We ran DFT-r2SCAN on Mg₃Ni₂CuIn₃ [P6̄2m] and found that its quadrupole coupling size (Ni) is 5.72 MHz, its highest NQR line (Ni) is 2.86 MHz, its field gradient Vzz (Cu) is 1.98 ×10²¹ V/m², its field gradient's asymmetry (Cu) is 0.00, its quadrupole coupling size (Cu) is 10.5 MHz and its highest NQR line (Cu) is 5.26 MHz. We ran r2SCAN shifted to the HSE06 gap on rubidium iodate [R3m] and found that its onset of direct absorption at 1 per μm is 3.98 eV, its computed onset above band gap is 0.00 eV, its onset of direct absorption at 10 per μm is 4.47 eV, its direct absorption at 589 nm is 0.00 per μm and its efficiency of an ideal solar cell 0.5 μm thick by direct absorption is 0.0 %. When Hf₅N₄ [R3̄m] is calculated with DFT-r2SCAN (remark: elastically unstable), the density is 13.6 g/cm³. We ran DFT-HSE06 on ferrous titanate [Cc] and found that its computed band gap is 2.22 eV. When CaAg₂InS₄ [I4̄2m] is calculated with DFT-r2SCAN, the bulk modulus is 57 GPa. When InPuF₆ [Fm3̄m] is calculated with r2SCAN shifted to the HSE06 gap, the refractive index at long wavelengths is 1.41, the electronic permittivity is 1.99, the refractive index at 589 nm is 1.42, the Abbe number is 50, the onset of direct absorption at 1 per μm is 3.79 eV and the computed onset above band gap is 0.33 eV. We ran DFT-HSE06 on CeNpO₂Te [I4mm] and found that its computed least direct gap is 2.37 eV. We ran DFT-r2SCAN on CsClF₆ [R3̄m] and found that its electron effective mass is 3.30 m_e. When Ti₂CoRh [P4/mmm] is calculated with DFT-r2SCAN, the states at the Fermi level per eV per atom of its element (Ti 3d) is 0.83, the states at the Fermi level per eV per atom of its element (Co 3d) is 0.23 and the states at the Fermi level per eV per atom of its element (Rh 4d) is 0.34. When Dy₅Si₃C [P6₃/mcm] is calculated with DFT-r2SCAN, the mean interband ε2 from 800 to 2500 nm is 22. We ran DFT-r2SCAN on Nb₂AuAl [I4/mmm] and found that its shear modulus is 44.0 GPa, its Young's modulus is 122 GPa, its Poisson ratio is 0.38, its density is 10.1 g/cm³, its hydrostatic bulk modulus is 174 GPa and its universal anisotropy index is 20. We ran DFT-r2SCAN on TiZnAl2 [P4/mmm] and found that its volume is 15.0 Å³/atom. When Na₄Ga₃Ge₃O₁₂Cl [P4̄3n] is calculated with DFT-HSE06, the computed least direct gap is 5.46 eV and the computed band gap with spin-orbit coupling is 5.45 eV. When Ta2PdSe4S2 [C2/m] is calculated with r2SCAN+rVV10, the permittivity at 633 nm (ε1) is 11 and the permittivity at 633 nm (ε2) is 7.5. We ran DFT-HSE06 on Ca3SbO6 [C2/m] and found that its sizes of the largest moments within atomic spheres (O) is 0.39 μB. When K₄MnAs₂S₈ [P2/c] is calculated with r2SCAN+rVV10, the Curie Weiss temperature is -19 K. We ran r2SCAN+rVV10 on C₂₆H₁₈Cl₆FeN₁₀S₂ [P1̄] and found that its energy above hull is 353 meV/atom, its cohesive energy is 4.92 eV/atom and its density is 1.81 g/cm³. When C6H6AgN3O4 [P21/c] is calculated with r2SCAN+rVV10, the field gradient Vzz (Ag) is -16.1 ×10²¹ V/m² and the field gradient's asymmetry (Ag) is 0.16. When TiVSi [Pnma] is calculated with DFT-r2SCAN, the unscreened plasma energy of free electrons is 3.39 eV, the least unscreened plasma energy over polarisations is 2.70 eV, the lowest plasmon is 19.29 eV, the sunlight absorbed by an opaque piece is 44 %, the daylight through a 10 nm film is 23 % and the width of hyperbolic range is 0.00 eV. We ran r2SCAN+rVV10 on PtTeBr₂ [P1̄] and found that its elastic constant (C45) is 0.1 GPa, its elastic constant (C46) is 6.6 GPa and its elastic constant (C56) is -4.5 GPa. We ran r2SCAN+U on SrBiMn₂O₆ [Cm] and found that its states at the Fermi level per eV per atom of its element (Sr 4d) is 0.003, its states at the Fermi level per eV per atom of its element (Bi 6s) is 0.004, its states at the Fermi level per eV per atom of its element (Bi 6p) is 0.005, its states at the Fermi level per eV per atom of its element (Mn 3d) is 0.30 and its states at the Fermi level per eV per atom of its element (O 2p) is 0.070. When NaHg₂ [P6/mmm] is calculated with DFT-r2SCAN, the interband ε2 (0.5 eV) is 0.23, the interband ε2 (0.75 eV) is 0.18, the interband ε2 (1 eV) is 0.36, the interband ε2 (1.25 eV) is 0.87, the interband ε2 (1.5 eV) is 7.1 and the interband ε2 (2 eV) is 14. We ran DFT-r2SCAN on ScZrZn₄ [Immm] and found that its mean Bader charge (Sc) is 1.53 e, its mean Bader charge (Zr) is 1.32 e and its mean Bader charge (Zn) is -0.71 e. We ran r2SCAN+U shifted to the HSE06 gap on Mn₃OF₅ [C2/m] and found that its refractive index at 589 nm (along b) is 1.57, its refractive index at 589 nm (at 43° from a) is 1.94 and its refractive index at 589 nm (at 22° from c) is 2.50. We ran r2SCAN+rVV10 on titanium tetrafluoride [P1̄] and found that its distance to the next valence band is 0.01 eV. When Cs₂CaMnF₆ [Fm3̄m] is calculated with r2SCAN+U, the mean Bader basin volume (Cs) is 30.8 Å³, the mean Bader basin volume (Ca) is 11.6 Å³, the mean Bader basin volume (Mn) is 10.0 Å³ and the mean Bader basin volume (F) is 14.9 Å³. We ran DFT-r2SCAN on Y₄Ni₃Al₁₆ [P4/mmm] and found that its nearest neighbours (Ni–Al) is 2.37 Å, its nearest neighbours (Al–Al) is 2.61 Å and its nearest neighbours (Y–Al) is 3.00 Å. We ran DFT-r2SCAN on LaAu2Zn4 [Cmmm] and found that its computed band gap with spin-orbit coupling is 0.00 eV. When Ni₂GeP [Pbcm] is calculated with DFT-r2SCAN, the mean Bader basin volume (Ni) is 10.9 Å³, the mean Bader basin volume (Ge) is 15.3 Å³ and the mean Bader basin volume (P) is 14.9 Å³. We ran DFT-r2SCAN on YNbNi10 [Pmmm] and found that its site moments (Y) is -0.05 μB and its site moments (Nb) is -0.12 μB. When CoRhPt₆ [P4/mmm] is calculated with DFT-r2SCAN, the shear modulus is 96.1 GPa, the Young's modulus is 255 GPa, the Poisson ratio is 0.33, the density is 18.8 g/cm³, the hydrostatic bulk modulus is 246 GPa and the universal anisotropy index is 0.42. When ZrAu₂Zn₆ [C2/m] is calculated with DFT-r2SCAN, the states at the Fermi level is 0.30 per eV per atom.